Computed values

DFT-r2SCAN gives Ga2Zr2Sc in P4/mbm a shear modulus G of 68 GPa and a tensile modulus of 167 GPa.
r2SCAN+rVV10 gives VZnBaF7 in P21/c (remark: the magnetic order is undecided) a largest atom-resolved magnetic moment of 1.48 μB, a magnetization of 0.18 T and an energetic preference for ferromagnetism over the lowest-lying alternative ordering of 0.0 meV per magnetic atom.
r2SCAN+U, scaled to measurement predicts that HfMg2O4 in C2/m has a Mn²⁺ emission energy (r2SCAN+U) of 1.73 eV.
BEEF-vdW, on RPBE's structures gives the (10-11) surface plane of AlB2-type magnesium diboride an E_ads(H) from BEEF-vdW of -1.18 eV.
DFT-r2SCAN predicts that alpha-BaSnP2O8 has a net spin moment of 0.00 Bohr magnetons per atom.
DFT-r2SCAN gives IrLa in Cmcm a V/N of 24.0 A^3/atom.
a fit to the RPA's screening (on r2SCAN's bands) predicts that CaGe3S4 in Pm has a range-separation parameter μ of 1.26 Å⁻¹.
DFT-r2SCAN predicts that Al3SeS3 in I-43m has a heat of formation of -0.94 eV atom⁻¹.
DFT-r2SCAN gives GaFe8Ta3 in P3m1 a bulk elastic modulus of 183 GPa.
r2SCAN+U gives Ti8Pb8O23 in Pm a net spin moment of 0.00 Bohr magnetons per atom.
DFT-r2SCAN gives ordered Zr0.25Ti0.75N in R-3m a bulk elastic modulus of 282 GPa.
r2SCAN+rVV10 predicts that Zn2SrAs2 in P-3m1 has a bulk elastic modulus of 64 GPa.